Calculated properties

- amorphous MoO3 with 4.1 OH per nm² (a model of molybdenum's native oxide) versus methylated amorphous SiO2 (a model of SiOCH), with 2.8 Si-CH3 and 1.4 OH per nm², initial uptake of tricarbonyl(2,3-dimethylbutadiene)ruthenium with no inhibitor, precursor gas at 10 Pa: transition-state theory on rev-vdW-DF2//r2SCAN+rVV10 (no better than guessing on published processes) (remark: this method missed its lab check on sticking probabilities; first steps on ideal surfaces, not a film's selectivity; one patch of a glass that a learned potential made; the limits are for a further step that takes 1 s or no time; the slab may have a lower form; this approach missed its lab check on selectivity; uptake on SiOCH may be too low; uptake on oxidised Mo is rough) lower limit of log10 of the uptake rate on oxidised Mo over that on SiOCH (150 °C) 5.2, lower limit of log10 of the uptake rate on oxidised Mo over that on SiOCH (250 °C) 3.7, lower limit of log10 of the uptake rate on oxidised Mo over that on SiOCH (350 °C) 3.3, upper limit of log10 of the uptake rate on oxidised Mo over that on SiOCH (150 °C) 9.7, upper limit of log10 of the uptake rate on oxidised Mo over that on SiOCH (250 °C) 10.3, upper limit of log10 of the uptake rate on oxidised Mo over that on SiOCH (350 °C) 9.3